Computed values

formula; system; method; remark; result
amorphous In-Ga mixed oxide with a molar In-to-Ga ratio of 1:2; "O atom (bonded to 2 In and 1 Ga; to 3 In and 1 Ga without the defect; 2.61 Å from the defect) at interstitial H (charge +1; as a hydroxyl; nearest metals Ga at 2.4 Å, In at 2.6 Å, In at 2.7 Å, In at 2.9 Å and Ga at 3.1 Å)"; HSE06 on r²SCAN geometries; "such values missed their lab check; a learned potential made the glass"; quadrupole coupling C_Q of ¹⁷O 5.62 MHz
amorphous Ga-Zn mixed oxide with a molar Ga-to-Zn ratio of 5:1; "O atom (bonded to 3 Ga; 2.89 Å from the defect) at interstitial H (charge -1; as a hydroxyl; nearest metals Ga at 2.4 Å, Ga at 2.6 Å, Zn at 2.6 Å, Ga at 2.7 Å and Zn at 2.9 Å)"; LAK on r²SCAN geometries; "such values missed their lab check; a learned potential made the glass; metals trap two of the electrons; includes a lasting rearrangement of the glass"; quadrupole coupling C_Q of ¹⁷O 5.40 MHz
amorphous InGaZnO4 (cooled at 3 K/ps); "O atom (of a hydroxyl; neighbours Ga at 1.95 Å (which has 4 O), Zn at 2.05 Å (4 O), Zn at 2.11 Å (4 O); H at 1.021 Å; 1.02 Å from the defect) at an O vacancy holding two H (charge +2; as one H on metal and a hydroxyl; the missing O was bonded to 2 In and 2 Zn; nearest metals In at 2.1 Å, In at 2.1 Å, Zn at 2.2 Å, Zn at 2.5 Å and Ga at 3.4 Å)"; LAK on r²SCAN geometries; "such values missed their lab check; a learned potential made the glass"; "quadrupole coupling C_Q of ¹⁷O -3.14 MHz; field-gradient asymmetry η 0.71"
amorphous 1:3:6 indium-gallium-zinc oxide; O atom (bonded to 4 Zn at 1.87 to 2.03 Å), defect-free, quenched sample 5; LAK on r²SCAN geometries; "such values missed their lab check; a learned potential made the glass"; quadrupole coupling C_Q of ¹⁷O -2.28 MHz
amorphous In-Zn mixed oxide with a molar In-to-Zn ratio of 1:2; "O atom (bonded to 2 In and 2 Zn; 3.48 Å from the defect) at an O vacancy (charge +2; the missing O was bonded to 1 In and 3 Zn; nearest metals Zn at 1.9 Å, Zn at 2.3 Å, In at 2.3 Å, Zn at 2.6 Å and Zn at 2.9 Å)"; LAK on r²SCAN geometries; "such values missed their lab check; a learned potential made the glass"; quadrupole coupling C_Q of ¹⁷O -1.81 MHz
amorphous 3:1:1 indium-gallium-zinc oxide; O atom (bonded to 4 In at 2.11 to 2.52 Å), defect-free, quenched sample 8; r²SCAN with semicore states; "such values missed their lab check; a learned potential made the glass"; quadrupole coupling C_Q of ¹⁷O 3.10 MHz
amorphous 10:1:1 indium-gallium-zinc oxide; "O atom (bonded to 2 In and 1 Ga; 2.77 Å from the defect) at an O vacancy holding two H (charge +2; as one H on metal and a hydroxyl; the missing O was bonded to 2 In and 1 Ga; nearest metals Ga at 1.8 Å, In at 2.0 Å, In at 2.3 Å, In at 3.2 Å and In at 3.5 Å)"; HSE06 on r²SCAN geometries; "such values missed their lab check; a learned potential made the glass"; quadrupole coupling C_Q of ¹⁷O 5.17 MHz
amorphous Ga-Zn mixed oxide with a molar Ga-to-Zn ratio of 1:1; "O atom (neighbours Ga at 1.91 Å (which has 4 O), Zn at 2.01 Å (5 O), Zn at 2.03 Å (4 O), Zn at 2.09 Å (4 O); 3.14 Å from the defect) at an O vacancy holding two H (charge 0; as two H on metals; the missing O was bonded to 2 Ga and 1 Zn; nearest metals Ga at 1.7 Å, Ga at 2.9 Å, Ga at 3.1 Å, Zn at 3.6 Å and Ga at 3.7 Å)"; LAK on r²SCAN geometries; "such values missed their lab check; a learned potential made the glass; includes a lasting rearrangement of the glass"; "quadrupole coupling C_Q of ¹⁷O 2.40 MHz; field-gradient asymmetry η 0.84"
amorphous Ga-Zn mixed oxide with a molar Ga-to-Zn ratio of 2:1; "O atom (bonded to 2 Ga and 1 Zn; 3.07 Å from the defect) at an O vacancy (charge 0; the missing O was bonded to 2 Ga and 1 Zn; nearest metals Ga at 1.5 Å, Ga at 1.6 Å, Zn at 2.4 Å, Zn at 3.1 Å and Ga at 3.2 Å)"; r²SCAN; "such values missed their lab check; a learned potential made the glass"; "quadrupole coupling C_Q of ¹⁷O 6.01 MHz; field-gradient asymmetry η 0.42"
amorphous In-Ga mixed oxide with a molar In-to-Ga ratio of 1:1; O atom (bonded to 2 In and 1 Ga at 1.84 to 2.13 Å), defect-free, quenched sample 8; LAK on r²SCAN geometries; "such values missed their lab check; a learned potential made the glass"; quadrupole coupling C_Q of ¹⁷O 5.11 MHz
amorphous In-Ga mixed oxide with a molar In-to-Ga ratio of 2:1; "O atom (bonded to 3 In and 1 Ga; 3.18 Å from the defect) at two interstitial H from a split H2 (charge 0; as one H on metal and a hydroxyl; the metals nearest to either H are In at 1.8 Å, Ga at 2.6 Å, In at 2.7 Å, In at 2.7 Å and In at 2.8 Å)"; HSE06 on r²SCAN geometries; "such values missed their lab check; a learned potential made the glass"; quadrupole coupling C_Q of ¹⁷O 2.33 MHz
Ga2O3 with an amorphous structure; O atom (bonded to 3 Ga at 1.86 to 2.03 Å), defect-free, quenched sample 8; LAK on r²SCAN geometries; "such values missed their lab check; a learned potential made the glass"; quadrupole coupling C_Q of ¹⁷O 4.89 MHz